DFT results

* RuZrSr2O6 in C2/m, monoclinic: MACE-MPA-0 (machine-learned potential) average volume per atom 13.3 A^3/atom
* Sb2Te3, 2D form: PET-MAD-S 1.6 (machine-learned potential) formation enthalpy -0.10 eV per atom
* α-Bi: LDA (remark: doubtful) electronic density of states near the Fermi level (within about 0.2 eV) 0.057 states/eV per atom
* β-MoGe2 in I4/mmm, tetragonal, W_Mo defect, substitution level 1/9: PET-OMat-S (machine-learned potential) energy of substitution 0.60 eV
* Ga3NAs2 in P3m1, trigonal, Se_As defect (site 1 of 2), substitution level 1/8: LDA a-axis length 3.724 angstrom, unit-cell parameter c 9.194 angstrom, average bond length at the dopant site (4 nearest neighbors) 2.463 angstrom, lattice volume change on a per-atom basis 0.798 %
* AlGaInP3 in P3m1, trigonal, In_Al× defect, simulation box of 24 atoms: GGA-PBEsol mean radial displacement of the defect's first coordination shell (positive outward) 0.123 angstrom, maximum host-atom displacement Δr_max 0.158 angstrom
* NiCoRuSi6(100) in Imm2, orthorhombic, 5.7 Å slab: LDA work function φ 4.91 eV
* TiHf2S6 in C2/m, monoclinic: GLLB-SC (remark: doubtful) effective mass of electrons 0.81 m0